First-principles data

## strontium magnesium tin selenide (SrMgSn<sub>2</sub>Se<sub>4</sub>) (Cmmm)
LAK results
heat of formation: -1.02 eV atom⁻¹

## intermetallic PtAg<sub>5</sub> (P-62m)
DFT (PBEsol) results
volume per atom: 16.3 Å³/atom

## Mg2Pd5Ag3Au2 (Cm), at 7.5 GPa
TM results
computed band gap: 0.00 eV

## intermetallic Hf<sub>2</sub>CoIn (P4/mmm), collinear AFM, moments changing sign from one (001) plane to the next
DFT (PBEsol) results
DOS near E<sub>F</sub> (about ±0.4 eV): 0.936 states/eV per atom
maximum spin magnetic moment on a single atom: 0.728 Bohr magnetons
relative energy (reference: run with ferromagnetic initial moments): -1.21 meV per Co atom

## intermetallic ScIrRu<sub>2</sub> (P4/mmm)
DFT (PBEsol) results
bulk modulus: 241 GPa

## intermetallic Rb<sub>2</sub>KHg<sub>3</sub>Bi<sub>2</sub> (R-3m)
DFT (PBEsol) results
DOS near E<sub>F</sub> (about ±0.2 eV): 0.759 states/eV per atom

## Ca2CuInO3S (P4/nmm)
MACE-MPA-0 (machine-learned potential) results
volume per atom: 15.7 Å³/atom

## Ag<sub>2</sub>HgSnSTe<sub>3</sub> (Cm), under biaxial strain of -0.8% in the (010) plane
PET-OMat-S (machine-learned potential) results
ΔE vs. the undeformed cell: 0.725 meV per atom
⟨σ<sub>∥</sub>⟩ (tension positive): -0.452 GPa

## intermetallic Ni<sub>2</sub>CuAl<sub>4</sub> (C2/m)
hybrid DFT (HSE06) results
computed band gap: 0.00 eV

## In<sub>2</sub>S<sub>3</sub> (indium sulphide) (Cc), uniaxial strain ∥ [010]: -3%
PBEsol+D3 results
harmonic average of the effective mass of holes over crystal directions: 1.118 m₀

## Au5CoCu4Bi2 (Cm)
DFT (PBEsol) results
remark: not the ground state
heat of formation: 0.12 eV atom⁻¹

## intermetallic Ti<sub>2</sub>VPd<sub>12</sub> (I4/m)
DFT (r2SCAN) results
heat of formation: -0.41 eV atom⁻¹

## BaBiPO6 (P312)
DFT (PBEsol) results
lowest zone-centre optic mode frequency (negative when imaginary): 93.25 cm-1
mean high-frequency relative permittivity: 4.472
long-wavelength index of refraction (isotropic average): 2.115

## intermetallic HfFe<sub>2</sub>In (P4/mmm), in the TiFe<sub>2</sub>In lattice
DFT (PBEsol) results
average nearest-neighbour interatomic distance: 2.600 Å
average of the 14 shortest interatomic distances from the Hf site: 2.772 Å

## intermetallic Sc<sub>4</sub>TiCd<sub>5</sub> (P4/mmm), under biaxial strain of +1% in the (110) plane
rMS-RPBEl results
net magnetic moment μ: 0.13 μB/atom

## yttrium tin germanide (YSnGe) (P6<sub>3</sub>/mmc)
DFT (PBEsol) results
heat of formation: -0.43 eV atom⁻¹